Computed values

CAM-B3LYP predicts that AcAgOSe (P4/nmm) has a computed direct gap E_g,dir of 4.554 eV.
HSE06 gives ordered Cd₀.₇₅Zn₀.₂₅Se (I-42m) a computed direct gap E_g,dir of 1.625 eV.
HSE06 gives cesium rhodium telluride (CsRhTe₂) (R-3m) a computed direct gap E_g,dir of 1.185 eV.
optB88-vdW gives ordered Sn₀.₁Ge₀.₃Si₀.₆ (I-4m2) (uniaxially strained by -3% along [110]) (remark: doubtful: the gap is so narrow that the bands may be crossed or inverted) a computed direct gap E_g,dir of 0.308 eV.
PBEsol predicts that Al3AsSb2 (P3m1) has a computed direct gap E_g,dir of 0.387 eV.
HSE06 predicts that gallium aluminum nitride (Ga₅AlN₆) (P3m1) has a computed direct gap E_g,dir of 3.461 eV.
HISS+SOC gives magnesium cadmium zinc sulfide (MgCdZnS₃) (Imm2) a computed direct gap E_g,dir of 3.558 eV.
HSE06 gives barium lead gallium oxide (BaPb₃Ga₄O₁₀) (P1) a computed direct gap E_g,dir of 3.524 eV.